2×1-reconstructed clean Si(001), reaction GeH4(g) → GeH3* + H* (dissociative adsorption) at neighbouring atoms of two dimers in one row (bare Si and bare Si), slab model with a 2.36 nm² lateral cell / r2SCAN+rVV10 / ΔZPE‡ (transition state minus adsorbed state): -0.11 eV / zero-point vibrational contribution to the energy of the activated complex, relative to the separated reactants: -0.08 eV / ZPE shift of the initial-state adsorption energy (before reaction): 0.03 eV